Calculated properties

Crystal  System  Theory  Remark  Vacancy-hop activation energy relative to Zr self-diffusion (migration barrier difference minus binding energy) [eV]
Sb on Zr's site in amorphous Cu50Zr50  mean over sites  r²SCAN  this method missed its lab check; a learned potential made the glass; only 1 site gave a value; sites were chosen for an easy hop of the host's atom  0.03